cyclopentadiene adsorbed on Mo(321); optB88-vdW//rev-vdW-DF2 (remark: the same calculation in rev-vdW-DF2 missed its lab check on binding energies); ΔG_ads (harmonic approximation, 200 °C, 10 Pa): -1.18 eV; ΔG_ads (harmonic approximation, 300 °C, 10 Pa): -0.90 eV; ΔG_ads (harmonic approximation, 400 °C, 10 Pa): -0.63 eV
subsurface interstitial H under the Si-terminated NiSi2(111) surface, 2.0 H atoms/nm², most stable site up to 2.58 Å deep; rev-vdW-DF2; Δz of H from the topmost clean-surface atoms (positive outward): -2.01 angstrom; distance between H and the closest Si atom: 1.60 angstrom; Bader charge on H: -0.57 e
HfSiO₄ with an amorphous structure, one Ne atom, single-cell bottleneck in a ring containing 2 hafnium, 4 silicon and 6 oxygen atoms, center-to-nearest-atom distance 1.85 Å in the pristine glass, closest approach 2.29 Å between Ne and O; PBE0-D3(BJ) on r²SCAN+rVV10 geometries (remark: not checked against measurements; a learned potential made the glass); percolation barrier for permeation through the glass, measured from the free gas: 0.97 eV; migration energy E_m (deepest site to the peak of the lowest-barrier path across the glass): 1.01 eV
zincite (zinc oxide), point defect P_Zn, energetically preferred configuration in each charge state; hybrid DFT (HSE06) (remark: not checked against measurements); lowest principal elastic dipole moment at charge +3 and E_F = E_v (positive sign: defect expands the lattice): 8.3 eV; intermediate principal component of the defect elastic dipole in charge state +3, Fermi energy at the valence-band maximum, positive for a defect that expands the host: 11.6 eV; most positive principal value of the elastic dipole tensor for charge state +3, Fermi level pinned at the VBM (positive for an expansive defect): 11.6 eV
beta-silicon nitride (P6₃/m), point defect Pt_Si; G0W0 from r²SCAN + r²SCAN relaxation energies (remark: spin-orbit coupling matters here, and is left out; less sure for a partly filled d or f shell; the host's gap may be too narrow; not converged with the cell's size; not checked against measurements); donor level (+/0) above E_v: 1.28 eV; acceptor level (0/−) above E_v: 2.43 eV
AlMe2Cl adsorbed on α-quartz SiO2(0001) with 9.7 F per nm², coverage 0.70 × 10¹⁴ cm⁻², molecular state; rev-vdW-DF2//r²SCAN+rVV10 (remark: not checked against measurements; counts from the monomer, though the vapour can be largely dimers; at best metastable, as a reacted form is lower in r2SCAN+rVV10); binding energy to the surface (negative if bound): -0.42 eV
diamond cubic silicon, (V_Si + Al_Si) complex, total magnetic moment 1 μB for q = 0 and 2 μB for q = -1; hybrid DFT (HSE06) (remark: the spin is unsure); generalized coordinate change ΔQ, charge states 0/-1: 2.14 amu^½ Å; largest shift in atomic position between the relaxed 0 and -1 charge states: 0.28 angstrom
In substituting for one Co atom at a depth of 0.1 Å in Co/Si-terminated CoSi(100), off-site relaxation of In; rev-vdW-DF2 (remark: this method missed its lab check on pure metals); impurity segregation energy, E(this site) − E(same site type 4.3 Å deep): -3.91 eV
the gas-phase reaction Nb(NEt2)5 → Nb(NHEt)(NEt2)4 + C2H4; ωB97M-V//PBE0-D3(BJ) (remark: not checked against measurements); 298 K reaction enthalpy: 74.2 kJ mol⁻¹; reaction Gibbs free energy at 298 K and 1 bar: 20 kJ mol⁻¹; reaction Gibbs free energy at 500 K and 1 bar: -18 kJ mol⁻¹; reaction Gibbs free energy at 700 K and 1 bar: -55 kJ mol⁻¹
pristine α-Al₂O₃(0001), band of the Si-O stretch of O bonded to three Al and Si (mixed with the skeletal bend at Al bonded to six O; symmetric Al-O stretch of O bonded to three Al and Si; one mode per cell) at the reacting site after the step SiMe3(NMe2) → SiMe3* + NMe2*, A_cell = 1.4 nm²; r²SCAN+rVV10 (remark: such values missed their lab check in r2SCAN+rVV10; the product may have lower forms; less sure, as it couples to atoms that were held); harmonic vibrational frequency: 712 1/cm; harmonic vibrational frequency upon H-to-D isotopic substitution: 706 1/cm
free-standing Hf₀.₅Zr₀.₅O₂ slab (parent phase: polar orthorhombic Pca21, orientation: (001), cation layers: 6), c is the polar axis, cation planes alternate between Hf and Zr, top and bottom surfaces each gain 3 H₂O per cell (26 Å²), face names follow the as-cut polarization; r²SCAN+rVV10 (remark: not checked against measurements; the film left that phase as it relaxed, and what it became depends on the search); average cation Bader charge in cation layer 1 (counted from the positive polar surface): 2.71 e; average cation Bader charge in cation layer 2 (counted from the positive polar surface): 2.67 e; average cation Bader charge in cation layer 3 (counted from the positive polar surface): 2.67 e; average cation Bader charge in cation layer 4 (counted from the positive polar surface): 2.68 e; average cation Bader charge in cation layer 5 (counted from the positive polar surface): 2.66 e; average cation Bader charge in cation layer 6 (counted from the positive polar surface): 2.71 e
peroxide center from intrinsic hole trapping (q = +2) in InGaZnO₄ quenched to the amorphous state at 3 K/ps, on atoms within a few Å of an O site at the top of the valence band, originally bonded to Ga at 1.86 Å, Zn at 1.88 Å, In at 2.10 Å, Zn at 2.15 Å; DFT (r2SCAN) (remark: a learned potential made the glass; not checked against measurements, and a related check on crystals missed; a single hole may be bound too weakly; one site in one model); double donor level (2+/+) below E_c: 1.11 eV; double donor level (2+/+) above E_v: 0.37 eV